Crystal, System, Theory, Remark, Result
interstitial hydrogen in amorphous indium zinc oxide (In:Zn = 1:3), "number of atoms: 153, sample index: 7", HSE06 (relaxed in HSE06) + transition-state theory with r2SCAN prefactors, "a learned potential made the glass; the activation energy is too high, to judge by measurements", "log10 of the diffusivity's Arrhenius prefactor in cm²/s (charge +1, 100 to 400 °C) -0.8"
an O vacancy in amorphous In-Ga-Zn oxide (In:Ga:Zn = 3:1:2), 168-atom sample no. 6, HSE06 (relaxed in HSE06) + transition-state theory with r2SCAN prefactors, a learned potential made the glass; not checked against measurements; corrected for the glass's own relaxation; a lower path may be missing, "log10 of the diffusivity's Arrhenius prefactor in cm²/s (charge +2, 100 to 400 °C) -0.4"
H_i in a-In-Ga-Zn-O (In:Ga:Zn = 1:3:6), "number of atoms: 154, sample index: 2", HSE06 (relaxed in HSE06) + transition-state theory with r2SCAN prefactors, "a learned potential made the glass; the activation energy is too high, to judge by measurements", "log10 of the diffusivity's Arrhenius prefactor in cm²/s (charge +1, 100 to 400 °C) -0.5"